DFT results

Crystal  Symmetry  Theory  Density of electronic states g(E) within roughly 0.2 eV on either side of the Fermi level [states/eV per atom]
Ba2Zn2SiPb  P-6m2  r2SCAN+rVV10  0.278